Simulation summary

SrAuP (space group P63/mmc) / r2SCAN+rVV10 / enthalpy of formation: -1.04 eV atom⁻¹
CoNi (space group Fd-3m) / r2SCAN / enthalpy of formation: 0.02 eV atom⁻¹
TlSrF5 (space group C2/c) / r2SCAN / enthalpy of formation: -3.00 eV atom⁻¹
Sc6Ni2Pd (space group Immm) / r2SCAN / enthalpy of formation: -0.43 eV atom⁻¹
Cu2SnSeS2 (space group Cmc21) / r2SCAN+rVV10 / enthalpy of formation: -0.39 eV atom⁻¹
Zr2TiC2 (space group C2/m) / r2SCAN / enthalpy of formation: -0.85 eV atom⁻¹
ZrVO4 (space group P2/c) / HSE06 / enthalpy of formation: -3.08 eV atom⁻¹
Al4SiC4 (space group P63mc) / r2SCAN+rVV10 / enthalpy of formation: -0.20 eV atom⁻¹
chalcopyrite magnesium silicon diphosphide / r2SCAN / enthalpy of formation: -0.53 eV atom⁻¹
CeNiBiH2 (space group P63/mmc) / r2SCAN / enthalpy of formation: -0.56 eV atom⁻¹
iridium(VI) oxide (IrO3) (space group R-3c) / r2SCAN / enthalpy of formation: -0.61 eV atom⁻¹
wurtz-stannite Li2CdSiS4 / HSE06 / enthalpy of formation: -1.10 eV atom⁻¹